Computed values

With r²SCAN, we obtain for C5 Hf1 Ta7 [No. 160] a near-Fermi-level density of states (DOS, window half-width ≈ 0.4 eV) of 0.389 states/eV per atom.
With r²SCAN, we obtain for sulfur on the selenium site (S_Se) (5-fold site) in wilkmanite (Ni3Se4) [No. 12] (25% S) a near-Fermi-level density of states (DOS, window half-width ≈ 0.4 eV) of 0.622 states/eV per atom.